Crystal  Space group  Method  Density [g/cm3]  Energy relative to competing phases [meV/atom]  Cohesive energy (E<sub>coh</sub>) [eV per atom]
Na<sub>2</sub>TiMo<sub>2</sub>O<sub>9</sub>  P3c1, No. 158  DFT (r2SCAN)  4.24  70  5.49